DFT results

HSE06 run on Cu4Al2InBS8 (C2), -1% biaxial strain in the (001) plane finished: calculated energy gap = 2.67 eV
HSE06 run on Lu2CuN3 (Immm) finished: calculated energy gap = 0.00 eV